Simulation summary

Si (Fd3̄m, cubic), substitutional Mn on the Si site at the Lomer dislocation core, Burgers vector 1/2⟨110⟩, line along ⟨110⟩, glide plane (001), core structure: 5/7 ring, one defect per 15.4 Å of line by r2SCAN (remark: this method missed its lab check; may be much too strong, as the cell's other dislocations add to the shear; the crystal between the cell's cores is strongly sheared) → dislocation binding energy for a Fermi level 0.21 eV above the valence band maximum, positive if attractive 1.11 eV, dislocation binding energy for a Fermi level 0.54 eV above the valence band maximum, positive if attractive 1.40 eV
SiC (F4̄3m, cubic), H interstitial at the C-core 90° Shockley partial dislocation, Burgers vector 1/6⟨112⟩, line along ⟨110⟩, glide plane (111), core structure: glide set, with the double-period reconstruction, one defect per 12.3 Å of line by r2SCAN (remark: this method missed its lab check in Si) → dislocation binding energy with the Fermi level at the middle of the band gap, positive if attractive, defect charge +1 in the bulk and 0 at the dislocation core 1.63 eV, defect–dislocation binding energy for q = +1, positive for attraction 1.23 eV, defect–dislocation binding energy for q = -1, positive for attraction 1.66 eV